Compound & Theory & Remark & Result \\
\hline
the gas-phase reaction AuMe(NMe3) → AuMe + NMe3 & PBE0-D3(BJ) & this method missed its lab check & bond strength as the dissociation enthalpy at T = 298 K 128.2 kJ/mol; reaction entropy ΔS$_{r}$ (298 K, 1 bar) 150 J/(mol K) \\
gas-phase reaction Ge(NMe2)2(OH)2 → Ge(NMe2)(OH)2 + NMe2 & CCSD(T)//PBE0-D3(BJ) & not checked against measurements & bond strength as the dissociation enthalpy at T = 298 K 320.4 kJ/mol \\
gas-phase reaction RuF → Ru + F & ωB97M(2)//PBE0-D3(BJ) & not checked against measurements; spin-orbit coupling is treated only roughly & bond strength as the dissociation enthalpy at T = 298 K 406.7 kJ/mol \\
gas-phase reaction HfI3 → HfI2 + I & r2SCAN-D4//PBE0-D3(BJ) & not checked against measurements & bond strength as the dissociation enthalpy at T = 298 K 367.5 kJ/mol \\